Simulation summary

Q: What does r²SCAN give for an O atom (bonded to 1 In, 1 Ga and 1 Zn; to 1 In, 1 Ga and 2 Zn without the defect; 3.26 Å from the defect) at an O vacancy (charge +2; the missing O was bonded to 1 In, 1 Ga and 2 Zn; nearest metals Zn at 1.5 Å, Ga at 2.3 Å, In at 2.4 Å, Ga at 3.2 Å and Zn at 3.3 Å) in low-density amorphous InGaZnO4 (5.53 g/cm³) (remark: such values missed their lab check; a learned potential made the glass)?
A: The ¹⁷O C_Q is 5.23 MHz and the ηQ is 0.17.